DFT results

Q: What does r²SCAN give for a neutral Tl-on-Te antisite (8-fold site) in Tl5Te3 [I4/mcm] (32-atom cell)?
A: The average outward breathing displacement of the defect's nearest neighbours is 0.155 Å and the displacement d$_{max}$ of the most displaced host atom is 0.410 Å.

Q: What does r²SCAN give for a neutral Cd vacancy defect (site 2 of 3) in Cd$_5$Sn$_3$Se$_8$ [R$\bar{3}$m] (cell size N$_{atoms}$ = 32)?
A: The average outward breathing displacement of the defect's nearest neighbours is 0.078 Å and the displacement d$_{max}$ of the most displaced host atom is 0.100 Å.

Task: estimate the r²SCAN result for a neutral Mn vacancy defect in Rb$_2$NaMnH$_6$ [P$\bar{3}$m1] (cell size N$_{atoms}$ = 60).
Answer: average outward breathing displacement of the defect's nearest neighbours 1.055 Å and displacement d$_{max}$ of the most displaced host atom 1.077 Å

Task: estimate the r²SCAN result for a neutral Se vacancy defect in Hf$_4$AlC$_2$Se [P$\bar{6}$m2] (cell size N$_{atoms}$ = 32).
Answer: average outward breathing displacement of the defect's nearest neighbours -0.022 Å and displacement d$_{max}$ of the most displaced host atom 0.044 Å

Task: estimate the GGA-PBEsol result for a neutral N vacancy defect (site 1 of 2) in Al$_3$NAsSb [Cm] (cell size N$_{atoms}$ = 36).
Answer: average outward breathing displacement of the defect's nearest neighbours -0.058 Å and displacement d$_{max}$ of the most displaced host atom 0.791 Å

Task: estimate the r²SCAN result for a neutral As vacancy in Mg4As3 [I-43d] (56-atom cell).
Answer: average outward breathing displacement of the defect's nearest neighbours 0.198 Å and displacement d$_{max}$ of the most displaced host atom 0.289 Å

Task: estimate the r²SCAN result for a neutral Ga-on-Na antisite in NaGaBr$_4$ [Pnma] (cell size N$_{atoms}$ = 24).
Answer: average outward breathing displacement of the defect's nearest neighbours 0.094 Å and displacement d$_{max}$ of the most displaced host atom 0.140 Å

Q: What does r2SCAN+rVV10 give for a neutral Se vacancy (site 3 of 5) in Sn3GeS3Se5 [P3m1] (48-atom cell)?
A: The average outward breathing displacement of the defect's nearest neighbours is -0.008 Å and the displacement d$_{max}$ of the most displaced host atom is 0.628 Å.

Task: estimate the r²SCAN result for a neutral Pt vacancy defect (5-fold site) in Ca$_2$TaPt$_3$Ge$_4$ [P$\bar{4}$m2] (cell size N$_{atoms}$ = 30).
Answer: average outward breathing displacement of the defect's nearest neighbours -0.159 Å and displacement d$_{max}$ of the most displaced host atom 0.231 Å

Q: What does GGA-PBEsol give for a neutral Ga vacancy in InGa2Te4 [I-4] (35-atom cell)?
A: The average outward breathing displacement of the defect's nearest neighbours is -0.213 Å and the displacement d$_{max}$ of the most displaced host atom is 0.241 Å.

Task: estimate the r²SCAN result for a neutral Cu-on-Zr antisite in Zr$_4$CuGa [I422] (cell size N$_{atoms}$ = 24).
Answer: average outward breathing displacement of the defect's nearest neighbours -0.017 Å and displacement d$_{max}$ of the most displaced host atom 0.113 Å

Q: What does r²SCAN give for a neutral Se vacancy defect (site 3 of 4) in KCr$_5$Se$_8$ [C2/m] (cell size N$_{atoms}$ = 28)?
A: The average outward breathing displacement of the defect's nearest neighbours is 0.140 Å and the displacement d$_{max}$ of the most displaced host atom is 0.304 Å.

Q: What does GGA-PBEsol give for a neutral H vacancy defect (next to 9 H and 3 Lu) in trigonal LuH$_3$ (cell size N$_{atoms}$ = 24)?
A: The average outward breathing displacement of the defect's nearest neighbours is -0.016 Å and the displacement d$_{max}$ of the most displaced host atom is 0.438 Å.

Task: estimate the r2SCAN+D3(BJ) result for a neutral Se vacancy defect (site 2 of 5) in ordered HfS$_{0.5}$Se$_{1.25}$Te$_{0.25}$ [Pm] (cell size N$_{atoms}$ = 48).
Answer: average outward breathing displacement of the defect's nearest neighbours 0.347 Å and displacement d$_{max}$ of the most displaced host atom 0.376 Å

Q: What does HSE give for a neutral In vacancy defect (site 2 of 4) in ordered In$_{0.625}$Al$_{0.375}$N [Pm] (cell size N$_{atoms}$ = 32)?
A: The average outward breathing displacement of the defect's nearest neighbours is 0.112 Å and the displacement d$_{max}$ of the most displaced host atom is 0.205 Å.

Q: What does r²SCAN give for a neutral S-on-Se antisite in ordered ZnS$_{0.25}$Se$_{0.25}$Te$_{0.5}$ [I$\bar{4}$] (cell size N$_{atoms}$ = 32)?
A: The average outward breathing displacement of the defect's nearest neighbours is -0.088 Å and the displacement d$_{max}$ of the most displaced host atom is 0.088 Å.

Q: What does r²SCAN give for a neutral In vacancy defect (site 2 of 3) in ordered In$_{0.375}$Al$_{0.625}$P$_{0.125}$As$_{0.875}$ [Pm] (cell size N$_{atoms}$ = 32)?
A: The average outward breathing displacement of the defect's nearest neighbours is -0.119 Å and the displacement d$_{max}$ of the most displaced host atom is 0.197 Å.

Q: What does r²SCAN give for a neutral Y-on-Zn antisite in Y$_2$FeZnC [P4/mmm] (cell size N$_{atoms}$ = 30)?
A: The average outward breathing displacement of the defect's nearest neighbours is 0.134 Å and the displacement d$_{max}$ of the most displaced host atom is 0.141 Å.

Task: estimate the r²SCAN result for a neutral Ti vacancy defect (site 3 of 3) in Ti$_3$Pd$_4$Al [Pmma] (cell size N$_{atoms}$ = 32).
Answer: average outward breathing displacement of the defect's nearest neighbours -0.036 Å and displacement d$_{max}$ of the most displaced host atom 0.100 Å

Q: What does r²SCAN give for a neutral Cu-on-Ir antisite (next to 12 Ir) in Ir$_3$Cu [P4/mmm] (cell size N$_{atoms}$ = 32)?
A: The average outward breathing displacement of the defect's nearest neighbours is -0.011 Å and the displacement d$_{max}$ of the most displaced host atom is 0.020 Å.

Task: estimate the r²SCAN result for a neutral Zr vacancy (site 1 of 3) in Zr7TiN8 [P4/mmm] (32-atom cell).
Answer: average outward breathing displacement of the defect's nearest neighbours 0.058 Å and displacement d$_{max}$ of the most displaced host atom 0.103 Å

Q: What does r²SCAN give for a neutral Ta vacancy (next to 7 Al, 5 Cu and 4 Ta) in Ta3WCu4Al4 [Cm] (36-atom cell)?
A: The average outward breathing displacement of the defect's nearest neighbours is 0.007 Å and the displacement d$_{max}$ of the most displaced host atom is 0.078 Å.

Q: What does HSE give for a neutral O vacancy (site 8 of 12) in V5O12 [P1] (34-atom cell)?
A: The average outward breathing displacement of the defect's nearest neighbours is 0.483 Å and the displacement d$_{max}$ of the most displaced host atom is 0.533 Å.

Q: What does GGA-PBEsol give for a neutral Se-on-Pd antisite (next to 4 Se and 2 Te) in ordered PdTe$_{0.5}$Se$_{1.5}$ [Pc] (cell size N$_{atoms}$ = 24)?
A: The average outward breathing displacement of the defect's nearest neighbours is 0.144 Å and the displacement d$_{max}$ of the most displaced host atom is 0.470 Å.

Task: estimate the r²SCAN result for a neutral Pd-on-Y antisite in Y$_2$PdGe$_2$ [P4/mbm] (cell size N$_{atoms}$ = 30).
Answer: average outward breathing displacement of the defect's nearest neighbours -0.025 Å and displacement d$_{max}$ of the most displaced host atom 0.126 Å

Task: estimate the r²SCAN result for a neutral Mo vacancy in Hf2Mo3Si [P63/mmc] (36-atom cell).
Answer: average outward breathing displacement of the defect's nearest neighbours -0.066 Å and displacement d$_{max}$ of the most displaced host atom 0.136 Å

Q: What does r2SCAN+D3(BJ) give for a neutral Sb vacancy defect (site 1 of 2) in MgSb$_4$Te$_7$ [P$\bar{3}$m1] (cell size N$_{atoms}$ = 48)?
A: The average outward breathing displacement of the defect's nearest neighbours is -0.039 Å and the displacement d$_{max}$ of the most displaced host atom is 0.282 Å.

Q: What does r²SCAN give for a neutral Na-on-Li antisite in ordered KNa$_{0.5}$Li$_{0.5}$Te [P$\bar{4}$m2] (cell size N$_{atoms}$ = 48)?
A: The average outward breathing displacement of the defect's nearest neighbours is 0.114 Å and the displacement d$_{max}$ of the most displaced host atom is 0.114 Å.

Q: What does r²SCAN give for a neutral As-on-Sb antisite (site 1 of 2) in ordered InAs$_{0.25}$Sb$_{0.75}$ [I$\bar{4}$2m] (cell size N$_{atoms}$ = 32)?
A: The average outward breathing displacement of the defect's nearest neighbours is -0.130 Å and the displacement d$_{max}$ of the most displaced host atom is 0.131 Å.

Q: What does r²SCAN give for a neutral Al-on-Ru antisite (next to 4 Al, 1 Nb and 3 Ti) in Ti$_2$NbRu$_6$Al$_3$ [P$\bar{3}$m1] (cell size N$_{atoms}$ = 36)?
A: The average outward breathing displacement of the defect's nearest neighbours is 0.096 Å and the displacement d$_{max}$ of the most displaced host atom is 0.117 Å.

Task: estimate the GGA-PBEsol result for a neutral Eu vacancy defect in EuBi$_2$O$_4$Cl [P4/mmm] (cell size N$_{atoms}$ = 32).
Answer: average outward breathing displacement of the defect's nearest neighbours 0.139 Å and displacement d$_{max}$ of the most displaced host atom 0.143 Å

Q: What does r²SCAN give for a neutral Sn-on-Pt antisite (12-fold site) in Pt$_5$AlSn [P4/mmm] (cell size N$_{atoms}$ = 28)?
A: The average outward breathing displacement of the defect's nearest neighbours is 0.027 Å and the displacement d$_{max}$ of the most displaced host atom is 0.163 Å.